Relaxed structures from a DFT study of interstitial Be at the P core of the 90° Shockley partial in InP (F-43m)

They can include metastable forms and reference structures, such as a clean host or a free molecule. Learned potentials proposed many of the starting structures, and made any amorphous part.

The defect in the dipole's cell (BeIn288P288, charge +2), relaxed in r2SCAN:
577
Lattice="20.4103 -20.5032 0.021 22.9027 20.5032 -0.0398 0 0 16.707" pbc="T T T"
P 11.419 -10.661 0.021
P 21.134 -7.266 0.002
In 8.953 -6.358 0.015
In 23.541 -6.409 -0.001
In 30.704 -6.44 0.02
P 30.788 -3.868 0.003
P 37.7 -3.934 -0.004
P 8.852 -3.806 0.014
In 3.966 -2.973 0.005
In 18.921 -2.99 -0.004
P 19.362 -0.455 -0.007
In 1.108 0.428 0.001
In 8.182 0.41 0.035
P 36.881 2.933 -0.016
P 22.075 2.985 0.002
P 15.005 3.105 -0.012
In 17.378 3.899 0.008
In 24.48 3.871 0.005
P 17.443 6.441 0.012
P 24.603 6.42 0.008
P 31.889 6.367 0.034
In 19.829 7.281 0.006
In 27.017 7.283 -0.005
In 34.316 7.263 -0.01
P 12.646 9.787 -0.014
P 19.844 9.829 0.011
P 27.055 9.836 -0.007
In 15.041 10.618 0.032
In 22.237 10.69 0.002
In 29.474 10.698 0.005
P 22.187 13.246 -0.01
P 29.441 13.255 -0.016
In 17.395 14.02 -0.004
In 24.588 14.111 -0.022
In 19.646 17.491 -0.033
P 3.532 -0.438 0.065
In 31.88 3.794 0.102
P 15.01 13.167 0.084
In 14.538 0.594 0.197
In 33.194 -3.097 0.278
P 33.946 -0.625 0.889
In 12.048 0.599 1.466
P 36.013 -0.633 1.739
P 12.751 -3.715 1.928
In 12.674 -6.292 2.029
P 30.065 -0.499 1.994
In 25.379 0.43 1.959
In 40.851 0.448 2.037
P 11.422 3.043 2.013
In 28.178 3.846 2.03
In 6.752 3.897 2.031
In 13.783 3.941 2.049
In 9.059 7.283 2.032
In 23.228 17.513 2.048
P 22.842 20.058 2.045
P 17.618 -17.508 2.088
In 20.033 -16.649 2.094
P 19.908 -14.095 2.092
P 27.078 -14.058 2.067
In 15.037 -13.261 2.095
In 22.316 -13.245 2.09
P 15.036 -10.684 2.092
P 22.281 -10.686 2.087
P 29.443 -10.674 2.081
In 31.856 -9.909 2.087
In 10.221 -9.751 2.113
In 17.464 -9.825 2.093
In 24.681 -9.83 2.087
P 31.846 -7.368 2.088
P 17.514 -7.258 2.098
P 24.719 -7.27 2.083
P 10.232 -7.17 2.101
In 19.939 -6.411 2.09
In 27.118 -6.438 2.079
P 27.236 -3.874 2.061
P 5.223 -3.81 2.105
P 20.093 -3.848 2.095
In 36.528 -3.146 2.098
In 22.512 -2.979 2.071
In 29.63 -3.046 2.085
In 7.647 -2.908 2.14
In 15.274 -2.927 2.057
P 15.902 -0.441 2.118
P 22.947 -0.436 2.054
In 4.782 0.434 2.13
In 18.27 0.424 2.105
P 4.388 2.979 2.07
P 18.519 2.979 2.096
P 25.735 2.974 2.074
In 35.564 3.729 2.07
In 20.907 3.854 2.097
P 35.512 6.322 2.063
P 21.008 6.407 2.099
P 28.25 6.404 2.073
P 13.837 6.475 2.083
In 16.24 7.261 2.097
In 23.405 7.27 2.101
In 30.686 7.259 2.12
P 16.245 9.806 2.117
P 23.443 9.827 2.095
P 30.709 9.832 2.093
In 18.633 10.661 2.097
In 25.844 10.713 2.076
P 18.588 13.212 2.095
P 25.812 13.267 2.07
In 20.973 14.085 2.077
In 28.229 14.137 2.075
P 20.841 16.64 2.057
In 34.23 -6.556 2.218
P 33.049 2.884 2.233
P 7.236 -0.372 2.252
P 34.181 -4.015 2.392
In 32.376 0.416 2.625
P 12.318 -0.415 3.856
In 28.844 0.44 4.01
In 37.095 0.425 3.986
P 30.659 -4.081 4.149
In 26.081 -3.013 4.13
In 11.643 -2.88 4.088
P 26.472 -0.461 4.085
P 39.568 -0.44 4.054
In 1.136 0.435 4.149
P 14.922 2.972 4.122
P 29.391 2.952 4.127
P 36.841 2.967 4.149
P 7.872 3.108 4.141
In 39.289 3.839 4.131
In 10.262 3.941 4.112
In 24.5 3.854 4.121
P 10.252 6.484 4.121
In 27.036 7.315 4.139
P 24.439 16.651 4.141
In 19.644 17.524 4.132
P 21.225 -17.518 4.179
In 23.627 -16.659 4.183
P 16.272 -14.106 4.179
P 23.503 -14.104 4.179
In 25.898 -13.252 4.173
In 18.696 -13.249 4.179
P 11.423 -10.672 4.192
P 18.673 -10.689 4.177
P 25.851 -10.696 4.175
In 28.245 -9.868 4.174
In 13.839 -9.762 4.17
In 21.087 -9.838 4.175
P 21.134 -7.277 4.174
P 28.244 -7.317 4.181
P 13.859 -7.18 4.15
In 30.665 -6.61 4.182
In 16.308 -6.366 4.181
In 23.537 -6.418 4.166
In 9.033 -6.227 4.192
P 23.68 -3.854 4.159
P 37.709 -3.908 4.201
P 16.425 -3.802 4.189
P 9.066 -3.625 4.199
In 3.94 -2.985 4.184
In 18.886 -2.971 4.172
P 3.538 -0.445 4.174
P 19.352 -0.437 4.235
In 14.712 0.401 4.195
In 21.77 0.424 4.158
P 22.105 2.974 4.198
In 17.305 3.831 4.167
P 17.405 6.388 4.184
P 24.633 6.401 4.199
P 31.887 6.364 4.233
In 12.649 7.285 4.17
In 19.792 7.253 4.177
In 34.324 7.25 4.156
P 12.64 9.826 4.174
P 19.827 9.805 4.181
P 27.079 9.869 4.161
In 15.049 10.608 4.213
In 22.219 10.679 4.174
In 29.506 10.749 4.168
P 22.177 13.233 4.165
P 29.51 13.324 4.158
In 17.397 14.039 4.188
In 24.576 14.099 4.157
In 31.887 3.795 4.305
P 15.03 13.148 4.263
In 8.357 0.591 4.381
In 32.955 -3.151 4.468
P 32.31 -0.651 5.092
In 10.841 0.591 5.653
P 30.227 -0.664 5.876
P 36.141 -0.507 6.136
In 25.284 0.345 6.146
In 40.824 0.432 6.144
In 28.205 3.987 6.104
In 29.616 -3.16 6.228
In 22.499 -3.009 6.241
P 11.428 3.04 6.176
In 13.817 3.856 6.225
P 13.832 6.413 6.24
In 9.062 7.277 6.222
P 25.803 13.247 6.244
In 20.974 14.093 6.249
In 28.218 14.113 6.24
P 20.837 16.651 6.224
In 23.225 17.525 6.226
P 22.851 20.074 6.192
P 17.598 -17.519 6.26
In 20.02 -16.661 6.266
P 19.9 -14.103 6.269
P 27.079 -14.063 6.275
In 22.31 -13.251 6.268
In 15.072 -13.224 6.268
P 15.047 -10.659 6.256
P 22.275 -10.689 6.268
P 29.447 -10.675 6.262
In 31.854 -9.886 6.289
In 10.226 -9.752 6.278
In 17.476 -9.819 6.263
In 24.674 -9.831 6.26
P 17.521 -7.26 6.256
P 24.704 -7.268 6.263
P 31.849 -7.342 6.296
P 10.233 -7.172 6.278
In 19.942 -6.417 6.259
In 27.102 -6.44 6.271
In 12.673 -6.294 6.263
P 20.085 -3.858 6.254
P 27.199 -3.854 6.253
P 5.203 -3.841 6.262
P 12.741 -3.712 6.269
In 36.519 -3.058 6.275
In 7.614 -2.916 6.264
In 15.244 -2.912 6.301
P 22.897 -0.46 6.268
P 6.991 -0.43 6.315
In 4.623 0.428 6.296
In 18.111 0.431 6.311
P 4.379 2.985 6.257
P 18.481 2.975 6.26
In 35.637 3.843 6.279
In 6.753 3.888 6.258
In 20.872 3.851 6.26
P 20.993 6.403 6.265
P 35.548 6.399 6.252
P 28.235 6.495 6.26
In 16.224 7.243 6.274
In 23.385 7.276 6.263
In 30.688 7.303 6.288
P 16.241 9.792 6.299
P 23.434 9.828 6.26
P 30.705 9.862 6.269
In 18.631 10.647 6.269
In 25.841 10.693 6.253
P 18.596 13.197 6.267
In 34.243 -6.542 6.367
P 15.657 -0.376 6.419
P 25.777 2.936 6.381
P 33.191 2.917 6.423
P 34.2 -3.995 6.48
In 33.871 0.448 6.824
Be 27.071 1.935 7.841
P 10.572 -0.433 8.029
In 29.385 0.306 8.143
P 26.736 -0.227 8.237
In 37.376 0.398 8.171
In 25.892 -13.202 8.347
P 25.87 -10.648 8.349
In 28.273 -9.819 8.346
P 13.888 -7.233 8.328
P 16.477 -3.845 8.347
P 23.671 -3.825 8.349
In 26.08 -3.009 8.338
In 11.269 -2.899 8.26
P 19.354 -0.456 8.349
P 39.756 -0.457 8.279
P 29.158 2.887 8.271
P 36.873 2.93 8.341
P 7.93 2.985 8.323
P 14.999 3.104 8.336
In 10.289 3.895 8.276
In 39.295 3.854 8.321
P 10.251 6.444 8.302
In 12.653 7.244 8.328
In 34.308 7.248 8.345
P 12.648 9.788 8.34
In 22.233 10.697 8.349
P 22.186 13.251 8.339
P 29.44 13.254 8.339
In 24.588 14.111 8.332
P 24.457 16.664 8.314
In 19.646 17.49 8.322
P 21.215 -17.52 8.356
In 23.614 -16.657 8.361
P 16.277 -14.092 8.36
P 23.508 -14.096 8.357
In 18.701 -13.238 8.36
P 11.407 -10.674 8.375
P 18.672 -10.676 8.357
In 13.84 -9.803 8.352
In 21.088 -9.826 8.356
P 21.131 -7.26 8.356
P 28.302 -7.253 8.353
In 8.952 -6.359 8.369
In 16.329 -6.4 8.35
In 23.54 -6.409 8.354
In 30.711 -6.448 8.374
P 30.798 -3.872 8.359
P 37.7 -3.935 8.352
P 8.852 -3.807 8.368
In 3.966 -2.973 8.359
In 18.917 -2.992 8.354
P 3.533 -0.438 8.419
In 1.11 0.429 8.354
In 8.182 0.41 8.388
In 21.743 0.442 8.35
P 22.053 2.987 8.353
In 17.369 3.901 8.353
In 24.43 3.903 8.406
P 17.438 6.442 8.362
P 24.594 6.434 8.358
P 31.852 6.36 8.391
In 19.821 7.287 8.358
In 27.006 7.29 8.372
P 19.841 9.834 8.361
P 27.052 9.839 8.35
In 15.042 10.619 8.388
In 29.474 10.697 8.364
P 15.011 13.168 8.441
In 17.397 14.019 8.351
In 31.903 3.799 8.46
In 33.206 -3.099 8.636
In 14.537 0.593 8.55
P 33.947 -0.623 9.257
In 12.047 0.597 9.82
P 36.018 -0.634 10.096
P 12.75 -3.718 10.282
P 17.62 -17.508 10.439
In 20.035 -16.647 10.446
P 19.91 -14.093 10.445
P 27.079 -14.057 10.419
In 15.034 -13.263 10.449
In 22.318 -13.241 10.443
P 15.033 -10.686 10.446
P 22.283 -10.682 10.441
P 29.446 -10.675 10.428
In 31.859 -9.908 10.442
In 17.462 -9.826 10.448
In 24.682 -9.823 10.441
P 31.849 -7.366 10.446
P 24.717 -7.259 10.439
In 19.937 -6.411 10.449
In 27.111 -6.412 10.428
In 12.672 -6.295 10.383
P 27.228 -3.822 10.428
In 29.646 -3.064 10.446
In 22.504 -2.978 10.449
In 15.273 -2.929 10.414
P 30.09 -0.518 10.392
P 22.937 -0.433 10.417
In 40.854 0.448 10.392
In 25.351 0.453 10.414
P 4.389 2.98 10.423
P 11.423 3.042 10.367
P 18.5 2.98 10.441
In 35.554 3.73 10.423
In 6.753 3.898 10.385
In 13.784 3.94 10.403
P 35.502 6.32 10.421
P 20.999 6.413 10.447
P 28.237 6.403 10.439
P 13.839 6.474 10.437
In 9.061 7.282 10.383
P 23.436 9.845 10.441
In 25.843 10.711 10.44
P 18.589 13.211 10.45
P 25.813 13.266 10.426
In 20.974 14.085 10.432
In 28.229 14.136 10.431
P 20.842 16.64 10.411
In 23.229 17.513 10.402
P 22.844 20.058 10.399
In 10.217 -9.756 10.47
P 17.512 -7.259 10.453
P 10.23 -7.174 10.455
P 5.223 -3.811 10.459
P 20.089 -3.847 10.453
In 36.527 -3.149 10.456
In 7.647 -2.908 10.494
P 15.9 -0.442 10.472
In 4.783 0.434 10.484
In 18.267 0.424 10.466
P 25.675 3 10.457
In 20.88 3.862 10.456
In 28.118 3.856 10.497
In 16.241 7.26 10.452
In 23.389 7.293 10.458
In 30.675 7.254 10.501
P 16.246 9.805 10.472
P 30.704 9.826 10.45
In 18.634 10.66 10.452
In 34.232 -6.552 10.575
P 7.236 -0.372 10.606
P 33.011 2.879 10.601
P 34.176 -4.01 10.759
In 32.396 0.4 11.027
P 12.316 -0.416 12.21
In 37.099 0.425 12.344
In 11.642 -2.881 12.442
P 39.57 -0.441 12.408
In 28.835 0.439 12.396
P 21.225 -17.518 12.532
In 23.627 -16.659 12.535
P 16.272 -14.105 12.531
P 23.504 -14.105 12.531
In 25.899 -13.252 12.525
In 18.697 -13.248 12.531
P 11.421 -10.674 12.548
P 18.673 -10.688 12.53
P 25.851 -10.696 12.526
In 28.245 -9.868 12.517
In 13.837 -9.762 12.526
In 21.087 -9.836 12.53
P 21.135 -7.275 12.529
P 28.243 -7.317 12.517
P 13.859 -7.181 12.505
In 30.663 -6.607 12.539
In 16.308 -6.365 12.537
In 23.537 -6.413 12.529
In 9.032 -6.23 12.547
P 30.648 -4.078 12.522
P 23.681 -3.851 12.525
P 16.427 -3.802 12.544
In 3.941 -2.985 12.537
In 18.888 -2.968 12.536
In 26.077 -2.992 12.531
P 3.539 -0.444 12.527
P 26.461 -0.445 12.498
In 1.137 0.435 12.503
In 14.711 0.4 12.55
In 21.778 0.436 12.547
P 29.361 2.949 12.541
P 14.92 2.971 12.477
P 22.071 2.986 12.534
P 36.841 2.967 12.495
P 7.874 3.109 12.495
In 17.304 3.83 12.525
In 39.289 3.84 12.479
In 10.264 3.941 12.467
P 17.406 6.387 12.539
P 24.611 6.431 12.533
P 10.254 6.484 12.473
In 34.317 7.248 12.519
In 12.651 7.284 12.525
In 19.795 7.251 12.538
In 27.027 7.298 12.534
P 12.641 9.825 12.529
P 19.828 9.804 12.536
P 27.08 9.858 12.519
In 22.22 10.68 12.532
In 29.503 10.745 12.531
P 22.177 13.234 12.52
P 29.51 13.32 12.512
In 17.399 14.037 12.544
In 24.577 14.099 12.512
P 24.44 16.651 12.495
In 19.645 17.522 12.487
P 37.71 -3.91 12.558
P 9.066 -3.627 12.552
P 19.358 -0.436 12.59
In 24.466 3.88 12.567
P 31.881 6.36 12.6
In 15.051 10.606 12.568
P 15.031 13.147 12.618
In 8.358 0.591 12.734
In 31.858 3.789 12.693
In 32.939 -3.14 12.836
P 32.268 -0.646 13.487
In 10.842 0.592 14.007
P 30.182 -0.634 14.292
P 36.131 -0.505 14.486
In 40.824 0.433 14.499
P 11.43 3.041 14.531
P 22.851 20.074 14.545
P 17.596 -17.519 14.61
In 20.018 -16.662 14.617
P 19.898 -14.105 14.622
P 27.078 -14.064 14.627
In 22.309 -13.254 14.621
In 15.077 -13.218 14.62
P 15.052 -10.654 14.609
P 22.273 -10.694 14.62
P 29.445 -10.675 14.608
In 31.851 -9.885 14.642
In 10.221 -9.756 14.635
In 17.48 -9.814 14.617
In 24.672 -9.837 14.613
P 17.527 -7.255 14.61
P 24.704 -7.279 14.616
P 10.232 -7.174 14.632
In 27.105 -6.46 14.617
In 19.948 -6.409 14.616
In 12.672 -6.295 14.617
P 20.1 -3.851 14.61
P 27.196 -3.901 14.613
P 5.203 -3.84 14.616
P 12.74 -3.712 14.623
In 29.587 -3.131 14.59
In 36.515 -3.054 14.628
In 22.517 -2.983 14.616
In 7.614 -2.915 14.618
P 22.955 -0.443 14.62
In 25.351 0.462 14.607
P 4.378 2.985 14.61
P 18.479 2.974 14.618
P 25.692 3.003 14.629
In 20.875 3.843 14.622
In 6.753 3.888 14.611
In 13.821 3.855 14.582
In 28.124 3.87 14.601
In 35.646 3.85 14.627
P 13.834 6.412 14.596
P 20.998 6.4 14.622
P 28.236 6.422 14.617
P 35.559 6.408 14.605
In 16.227 7.24 14.631
In 9.061 7.277 14.572
In 23.393 7.276 14.624
P 23.435 9.83 14.617
P 30.703 9.848 14.624
In 18.634 10.644 14.625
In 25.843 10.693 14.607
P 18.597 13.194 14.622
P 25.804 13.248 14.597
In 20.975 14.09 14.606
In 28.218 14.113 14.594
P 20.839 16.649 14.579
In 23.226 17.525 14.579
P 31.846 -7.342 14.651
In 34.24 -6.541 14.719
In 15.243 -2.912 14.655
P 6.991 -0.43 14.668
In 4.623 0.427 14.65
In 18.113 0.43 14.666
In 30.667 7.282 14.663
P 16.243 9.789 14.653
P 34.198 -3.994 14.833
P 15.657 -0.376 14.773
P 33.223 2.94 14.778
In 33.861 0.467 15.174
P 10.572 -0.432 16.383
In 29.136 0.434 16.534
In 37.37 0.4 16.52
In 11.269 -2.898 16.613
P 39.752 -0.456 16.631
P 26.653 -0.441 16.602
P 29.405 2.975 16.645
In 10.288 3.898 16.629
P 21.212 -17.521 16.709
In 23.611 -16.659 16.714
P 16.279 -14.091 16.712
P 23.506 -14.099 16.71
In 18.702 -13.238 16.713
In 25.89 -13.205 16.7
P 18.672 -10.677 16.71
P 25.869 -10.654 16.702
In 13.847 -9.794 16.704
In 21.087 -9.828 16.709
In 28.274 -9.828 16.698
P 28.304 -7.269 16.704
P 13.893 -7.227 16.681
In 16.333 -6.395 16.703
P 16.481 -3.842 16.699
P 23.694 -3.844 16.701
In 26.096 -2.971 16.689
In 21.758 0.438 16.682
P 7.929 2.985 16.676
In 39.297 3.854 16.674
P 10.248 6.447 16.656
In 12.651 7.244 16.681
P 24.456 16.664 16.667
